[DFT (r2SCAN)] Ni3Cu4 (C2/m), (1 0 0) face, 16.1 Å thick: average nearest-neighbor distance = 2.382 angstrom, film thickness t from the outermost nuclear positions = 15.26 angstrom, closest atom–atom distance = 2.276 angstrom
[PET-MAD-S 1.6 (machine-learned potential)] In3Ga3Al2Sb8 (Cm), neutral F at an interstitial site, 48 atoms per supercell, pure elements as reference: formation enthalpy = -2.58 eV